c-CeO2(111) (fluorite, Fm-3m, free-standing slab, 6 cation layers) (1×2, bare, 1 Zr for Ce per cell (102 Å²), dopants in the cation layer just beneath the outermost one) was studied in LDA on r2SCAN+rVV10 geometries (remark: the same calculation in r2SCAN+rVV10 missed its lab check), where its segregation energy from the film's middle (negative if favorable) equals -0.016 eV per Zr.

Within r2SCAN on r2SCAN+rVV10 geometries, a freestanding HfO2 membrane with (100) faces and 6 cation layers, derived from the polar oIII polymorph (Pca2_1) (polar axis c, 1 by 2 supercell, bare, Zr_Hf doping at 1 per 51 Å² cell, dopants in the subsurface cation layer) (remark: the same calculation in r2SCAN+rVV10 missed its lab check) is found to have a segregation energy from the film's middle (negative if favorable) of -0.014 eV per Zr.